{"formula": "CdRu3(0001) surface", "sg": "#164", "xc": "r2SCAN", "E_surf [J/m²]": 0.36}
{"formula": "MgSi4C4O", "sg": "#156", "xc": "an optimally tuned hybrid", "theoretical energy band gap [eV]": 2.53}
{"formula": "GaBe2GeSiN5", "sg": "#4", "xc": "r2SCAN", "total magnetic moment per atom [μB/atom]": 0.00}
{"formula": "CaPoO3(01-15) surface", "sg": "#161", "xc": "r2SCAN", "E_surf [J/m²]": 0.79}
{"formula": "Sn2GeO4", "sg": "P42/mbc", "xc": "r2SCAN", "crystal density [g cm⁻³]": 6.03, "energy relative to competing phases [meV atom⁻¹]": 61, "E_coh per atom [eV atom⁻¹]": 4.65}
{"formula": "Ru2LaGe2(001) surface", "sg": "#139", "xc": "RPBE", "RPBE ΔE_ads(*N) [eV]": 0.98}
{"formula": "layered perovskite Sr2MoO4", "sg": "I4/mmm", "case": "(101) surface", "xc": "r2SCAN", "E_surf [J/m²]": 1.22}
{"formula": "Mg14PbCaTe16", "sg": "#115", "case": "point defect H_i", "xc": "r²SCAN, against HSE06's band edges", "ΔE_form(H_i, q = +1) at the VBM [eV]": 1.44}
{"formula": "Ga3MoTe5", "sg": "P312", "case": "interstitial H", "xc": "the study of a defect (r²SCAN+rVV10, against HSE06's band edges)", "formation energy of the defect with the Fermi level at mid-gap, under growth conditions that favour it [eV]": 1.55}
{"formula": "Re2Nb3TiB4", "sg": "#38", "xc": "LDA", "incompressibility [GPa]": 310}
{"formula": "AuCs4I3", "sg": "#123", "xc": "r²SCAN+rVV10", "conduction-band density of states effective mass [mₑ]": 1.30, "hole density-of-states effective mass [mₑ]": 1.63, "minimum energy separation to the next conduction band for states near the CBM [eV]": 0.78, "electron effective mass in the lightest direction [mₑ]": 0.30, "electron effective mass in the heaviest direction [mₑ]": 1.73, "energy separation between the CBM and the opposite-spin conduction band edge [eV]": 0.00}
{"formula": "Ga20Y11AsO48", "sg": "#1", "xc": "r²SCANh", "ΔH_f [eV atom⁻¹]": -2.74}
{"formula": "Bi2MgO4", "sg": "P42/mbc", "case": "Pb on Bi's site", "xc": "the study of a defect (r²SCAN, along one configuration coordinate)", "total Huang-Rhys (HR) factor of the defect centre": 24.6}
{"formula": "AgZn2As2O8(001) surface", "sg": "#2", "xc": "r2SCAN", "E_surf [J/m²]": 0.37}
{"formula": "alpha-Ta3Ge", "xc": "r2SCAN", "ΔH_f [eV atom⁻¹]": -0.31}
{"formula": "TlAu2TbAs2(0001) surface", "sg": "#194", "xc": "r2SCAN", "E_surf [J/m²]": 0.25}
{"formula": "ZnMgAs2(100) surface", "sg": "#29", "case": "against: TiO2", "xc": "r²SCAN+rVV10", "remark": "about 0.5 eV more on a face of like energy", "semilocal IP [eV]": 4.61, "E_vac − E_CBM (semilocal DFT) [eV]": 3.59}
{"formula": "Zn3LuAs3", "sg": "#164", "xc": "r2SCAN", "crystal density [g cm⁻³]": 6.76, "energy relative to competing phases [meV atom⁻¹]": 55, "E_coh per atom [eV atom⁻¹]": 3.07, "D(E_F) [per eV per atom]": 0.12}
{"formula": "Hg2Pt(111) surface", "sg": "#123", "xc": "r2SCAN", "E_vac − E_F [eV]": 4.50}
{"formula": "RaB2O4", "sg": "#58", "xc": "r²SCAN+rVV10", "crystal density [g cm⁻³]": 5.97, "energy relative to competing phases [meV atom⁻¹]": -33, "E_coh per atom [eV atom⁻¹]": 6.57}
{"formula": "ScFeOs2Al2", "sg": "P-3m1", "xc": "r2SCAN", "ΔH_f [eV atom⁻¹]": -0.36}
{"formula": "Pd14MnLiS16", "sg": "#1", "xc": "r2SCAN", "incompressibility [GPa]": 107}
{"formula": "GaCuSiTe4", "sg": "#82", "xc": "r²SCAN+rVV10", "ΔH_f [eV atom⁻¹]": -0.21}
{"formula": "ZrRu2Ge", "sg": "#225", "xc": "the study of doping limits (r²SCAN+rVV10, against HSE06's band edges)", "Fermi-level limit for hole doping, measured upward from the top of the valence band [eV]": -1.68, "n-type Fermi-level pinning position below the conduction band edge [eV]": 0.41}